Computed values

In experiments on SnS2 (P-3m1), the band gap is 2.27 eV (monolayer). Within HSE03, a 2D sheet of 2H-SnS2 (P-3m1, trigonal) (4 ML) is found to have a calculated band-gap energy of 2.05 eV. Within HSE06@PBE, the (11-20) surface of CuPt-ordered GaAlAs2 (R3m) (10.1 Å film) is found to have a calculated band-gap energy of 1.43 eV. Within HSE06@PBE, a 2D sheet of ZnGeBr6 (R3, rhombohedral) (thickness 1 layer) is found to have a calculated band-gap energy of 2.48 eV. Within PBE, SnCdSeTe(11-20) (R3m, rhombohedral) (t_film = 6.5 Å) is found to have a calculated band-gap energy of 1.36 eV. Al2TeSe (R3m) was studied in LDA+SOC, where its calculated band-gap energy equals 0.63 eV. Experiment gives Si0.5Ge0.5 (alloy, amorphous) an optical gap of 1.45 eV (film, hydrogenated a-Si,Ge:H, about 50 at.% Ge, glow discharge, Tauc plot). ordered Si0.5Ge0.5(001) (C2/c, monoclinic) (slab thickness 8.3 Å, H-passivated) was studied in LDA, where its calculated band-gap energy equals 1.42 eV. RbAgF3 (I4/mcm) was studied in PBEsol, where its calculated band-gap energy equals 0.00 eV. Within LDA, InGaScAlO6 (Cm, monoclinic) is found to have a calculated band-gap energy of 2.43 eV. K2Au3(100) (Immm, orthorhombic) (t_film = 7.3 Å) was studied in PBE, where its calculated band-gap energy equals 0.00 eV. ordered Ge0.5Si0.5O2(100) (P21, monoclinic) (t_film = 4.4 Å) was studied in PBE, where its calculated band-gap energy equals 4.38 eV. Within PBE, AlBAs2(11-20) (R3m, rhombohedral) (t_film = 9.2 Å) is found to have a calculated band-gap energy of 0.43 eV. Within HSE06@PBE, a 2D sheet of Ge2BiSb3Te8 (Pm, monoclinic) (thickness 1 layer) is found to have a calculated band-gap energy of 0.67 eV.